## (001)-oriented PbAl2TiO6 surface (space group C2/c), 8.3 Å thin film
HSEsol+SOC results
ionization energy: 6.74 eV

## (010)-oriented SrSbO2Cl surface (space group P2_1/m), 12.5 Å thin film
r2SCAN+rVV10 results
ionization energy: 5.46 eV